HSE06 hybrid DFT gives V<sub>2</sub>Ni (Fmmm) a volume per atom of 12.0 A^3/atom.
r2SCAN meta-GGA gives Sr<sub>4</sub>As<sub>2</sub>ClBr (P2/m) (remark: without LO-TO splitting) a top zone-centre optical mode of 178 cm-1.
HSE06 hybrid DFT gives SrMg4O5 (C2/m) a theoretical band gap of 5.04 eV.
DFT (PBEsol) predicts that Hf<sub>2</sub>RuPd (P4/mmm) has a Debye temperature (elastic) of 265.6 K.